Calculated properties

PBE0-D3(BJ) on r2SCAN+rVV10 geometries gives one H2 molecule in amorphous phase of LaAlO<sub>3</sub> (remark: not checked against measurements; a learned potential made the glass; for the intact gas, which may also react with the glass; in some cells the gas reacts beyond the saddle, or a lower path may be missing) an overall permeation barrier along the optimal minimum-energy path (MEP) through the glass, referenced to the isolated gas species (5-cell median) of 1.22 eV.